Compound & Space group & System & Functional & Result \\
\hline
Pt$_4$AgZn$_5$ & P4/mmm, tetragonal & V$_\text{Pt}^{×}$ (site 2 of 2), 40-atom cell, chemical potentials of the pure elements & PBEsol & energy of formation 1.40 eV \\
Mn$_8$CN & Fm-3m, cubic & - & MACE-MPA-0 (machine-learned potential) & formation energy -0.14 eV atom⁻¹ \\